Computed values

alpha-quartz SiO2 [P3221], Re on Si's site, net spin 2 μB at charge +1 and 1 μB at charge 0
functional: DFT-HSE06
generalized coordinate change ΔQ, charge states +1/0: 3.94 amu^½ Å
ΔR_max between charge states +1 and 0: 0.43 Å

diamond cubic silicon, interstitial vanadium, spin state with total moment 4 μB for defect charge +1 and 5 μB for defect charge 0
functional: DD-r2SCAN
remark: the spin is unsure; this level is far from its measurements
generalized coordinate change ΔQ, charge states +1/0: 0.48 amu^½ Å
ΔR_max between charge states +1 and 0: 0.03 Å

cubic diamond (carbon), Os_{C} defect, spin state with total moment 0 μB for defect charge 0 and 1 μB for defect charge -1
functional: DD-r2SCAN
generalized coordinate change ΔQ, charge states 0/-1: 1.91 amu^½ Å
ΔR_max between charge states 0 and -1: 0.13 Å

monoclinic HfO2 [P21/c], Ir on Hf's site, net spin 1 μB at charge -4 and 0 μB at charge -5, in a metastable form at charge -4
functional: DFT-HSE06
remark: it has rearranged away from the named sites; one charge is never the lowest (negative U)
generalized coordinate change ΔQ, charge states -4/-5: 3.72 amu^½ Å
ΔR_max between charge states -4 and -5: 0.17 Å

β-silicon nitride, Pt_{Si} defect, spin state with total moment 0 μB for defect charge -2 and 1 μB for defect charge -3
functional: HISS
remark: the spin is unsure
generalized coordinate change ΔQ, charge states -2/-3: 4.35 amu^½ Å
ΔR_max between charge states -2 and -3: 0.58 Å

wurtzite GaN [P63mc], vacancy of Ga next to a vacancy of N, net spin 1 μB at charge -1 and 0 μB at charge -2
functional: HISS
generalized coordinate change ΔQ, charge states -1/-2: 1.74 amu^½ Å
ΔR_max between charge states -1 and -2: 0.11 Å

monoclinic ZrO2 [P21/c], interstitial F, net spin 1 μB at charge 0 and 0 μB at charge -1, in a metastable form at charge 0
functional: DFT-r2SCAN
generalized coordinate change ΔQ, charge states 0/-1: 2.60 amu^½ Å
ΔR_max between charge states 0 and -1: 0.24 Å

4H-silicon carbide, S_{C} defect, at the h site of C, total magnetic moment 1 μ_B for q = +1 and 0 μ_B for q = 0
functional: HISS
generalized coordinate change ΔQ, charge states +1/0: 1.20 amu^½ Å
ΔR_max between charge states +1 and 0: 0.17 Å